DFT results

With r2SCAN on r2SCAN+rVV10 geometries, we obtain for a free-standing slab model of the anatase (I41/amd) TiO2 (100) surface containing 8 cation layers (clean surface) (remark: not checked against measurements; these methods wrongly put other TiO2 phases below rutile) a relative energy E_rel (bulk P42/mnm rutile = 0) of 177.3 meV per cation and a parent-crystal energy referenced to the bulk P42/mnm rutile phase of -42.5 meV per cation.